A Ga atom (bonded to 4 O; 3.71 Å from the defect) at an O vacancy holding one H (charge -1; as H on metal; the missing O was bonded to 3 Ga; nearest metals Ga at 1.5 Å, Ga at 1.5 Å, Ga at 1.8 Å, Ga at 3.3 Å and Ga at 3.5 Å) in amorphous Ga-Zn oxide (Ga:Zn = 5:1) was studied in r²SCAN (remark: not checked against measurements; a learned potential made the glass; metals trap two of the electrons; without the cell's charged background, about 0.2 eV higher per unit of positive charge; with the core hole its sign may differ), where its initial-state Ga 1s core-level binding energy shift relative to the Ga average in the defect-free film equals 0.20 eV and its initial-state chemical shift of the Ga 1s XPS binding energy from the same atom's defect-free value equals -0.07 eV. A Ga atom (bonded to 5 O; 2.84 Å from the defect) at interstitial H (charge +1; as a hydroxyl; nearest metals Ga at 2.2 Å, Ga at 2.5 Å, In at 2.7 Å, In at 2.8 Å and Ga at 2.8 Å) in amorphous indium-gallium oxide (2:1 In:Ga) was studied in r²SCAN (remark: not checked against measurements; a learned potential made the glass; without the cell's charged background, about 0.2 eV higher per unit of positive charge; with the core hole its sign may differ), where its initial-state Ga 1s core-level binding energy shift relative to the Ga average in the defect-free film equals 0.15 eV and its initial-state chemical shift of the Ga 1s XPS binding energy from the same atom's defect-free value equals 0.10 eV. Within r²SCAN, a Ga atom (bonded to 4 O and 1 H; to 5 O without the defect; 1.89 Å from the defect) at an O vacancy holding one H (charge +1; as H on metal; the missing O was bonded to 1 In and 2 Ga; nearest metals Ga at 1.8 Å, Ga at 1.9 Å, In at 2.1 Å, Ga at 3.0 Å and Ga at 3.3 Å) in amorphous In-Ga oxide (In:Ga = 1:2) (remark: not checked against measurements; a learned potential made the glass; without the cell's charged background, about 0.2 eV higher per unit of positive charge; with the core hole its sign may differ) is found to have an initial-state Ga 1s core-level binding energy shift relative to the Ga average in the defect-free film of 0.32 eV and an initial-state chemical shift of the Ga 1s XPS binding energy from the same atom's defect-free value of 0.67 eV. A Ga atom (bonded to 4 O; to 5 O without the defect; 3.66 Å from the defect) at an O vacancy (charge 0; the missing O was bonded to 3 Ga; nearest metals Ga at 1.4 Å, Ga at 1.7 Å, Ga at 2.0 Å, Ga at 3.3 Å and Ga at 3.7 Å) in amorphous indium gallium zinc oxide with an atomic ratio of In:Ga:Zn = 1:4:1 was studied in r²SCAN (remark: not checked against measurements; a learned potential made the glass; includes a lasting rearrangement of the glass; with the core hole its sign may differ), where its initial-state Ga 1s core-level binding energy shift relative to the Ga average in the defect-free film equals 0.40 eV and its initial-state chemical shift of the Ga 1s XPS binding energy from the same atom's defect-free value equals 0.42 eV. Within r²SCAN, a Ga atom (bonded to 4 O; 3.50 Å from the defect) at interstitial H (charge -1; as H on metal; nearest metals Ga at 1.6 Å, Ga at 3.3 Å, Ga at 3.4 Å, Ga at 3.5 Å and Ga at 3.5 Å) in amorphous gallium-zinc oxide (2:1 Ga:Zn) (remark: not checked against measurements; a learned potential made the glass; usually not the lowest form at this charge; without the cell's charged background, about 0.2 eV higher per unit of positive charge; with the core hole its sign may differ) is found to have an initial-state Ga 1s core-level binding energy shift relative to the Ga average in the defect-free film of -0.41 eV and an initial-state chemical shift of the Ga 1s XPS binding energy from the same atom's defect-free value of 0.09 eV. A Ga atom (bonded to 4 O; 3.63 Å from the defect) at interstitial H (charge -1; as a hydroxyl; nearest metals Ga at 2.2 Å, Ga at 2.3 Å, In at 2.7 Å, Ga at 3.3 Å and Ga at 3.6 Å) in amorphous indium-gallium oxide (1:5 In:Ga) was studied in r²SCAN (remark: not checked against measurements; a learned potential made the glass; the structure isn't a minimum in HSE06; it may ionize in a larger cell; metals trap two of the electrons, and in HSE06 such forms are almost never as stable as charge +1; without the cell's charged background, about 0.2 eV higher per unit of positive charge; with the core hole its sign may differ), where its initial-state Ga 1s core-level binding energy shift relative to the Ga average in the defect-free film equals 0.22 eV and its initial-state chemical shift of the Ga 1s XPS binding energy from the same atom's defect-free value equals 0.04 eV.